Simulation summary

1. amorphous Ta2O5 surface bearing 4.7 OH groups per nm², (benzene)(1,3-cyclohexadiene)ruthenium adsorbed, 1.27 nm² cell, gas at 10 Pa: transition-state theory on optB88-vdW//r2SCAN+rVV10 (remark: not checked against measurements; one patch of a glass that a learned potential made; the slab has a lower form) log10 of the equilibrium fractional coverage by the intact molecule, ignoring reactions (250 °C) -1.8
2. fcc Ir(111) / ~10 Å melt-quenched W2N / fcc Ir(111) junction, the lowest in energy of 3 small samples, listed from the bottom up, close-packed rows parallel, the two leads aligned: GGA-PBEsol (remark: the same calculation in r2SCAN missed its lab check; a learned potential made the glass) rigid work of separation (at the weakest rigid cut) 4.43 J/m², relaxed work of separation (at the weakest rigid cut) 4.29 J/m², rigid work of separation (between the lower Ir and the W2N) 6.76 J/m², rigid work of separation (between the W2N and the upper Ir) 6.94 J/m²